## romarchite (tin monoxide), nanosheet, 1-layer slab
PBE+D3(BJ) results
energy of cleavage: 0.6 J m⁻²

## Ta₃Ge₄Si₂ (C222, No. 21)
GGA-PBEsol results
ΘD (elastic): 457.6 K

## Hf₂TeSeS₂, nanosheet
GGA-PBE results
remark: doubtful: it includes the strain energy of another functional's geometry
mixing enthalpy ΔH_mix with respect to HfSeS and HfTeS in the same 2D structure: 0.845 meV per atom

## Ba₂ZrSnO₆ (P4/mmm, No. 123), neutral O vacancy defect (next to 2 Zr), 30-site supercell
AM05 results
remark: doubtful: the moment doesn't fit the electron count, so bands are partly filled on this k-mesh
total spin moment per cell: 0.634 Bohr magnetons
maximum site-projected spin moment: 0.158 Bohr magnetons

## rock-salt tin monophosphide, Bi replacing Sn, 1 of 16 replaced
r2SCAN meta-GGA results
remark: doubtful
substitution energy: 0.3 eV

## YScInN3 (P21/m), O substituting for N (next to 3 In, 1 Sc and 2 Y), 1 in 12
GGA-PBE results
lattice constant a: 4.698 Å
unit-cell parameter b: 4.765 Å
c-axis lattice parameter: 7.486 Å
mean distance between the dopant and its 6 nearest neighbours: 2.436 Å
volume change per atom: 0.473 %

## Ni₂GeSi (Pmm2, No. 25)
r2SCAN meta-GGA results
electronic DOS in a window of about ±0.4 eV centered on the Fermi energy: 0.436 states/eV per atom

## HfSnS₄ (I4₁/a, No. 88), (110) facet, t_film = 4.4 Å
GGA-PBE results
calculated electronic band gap: 1.3 eV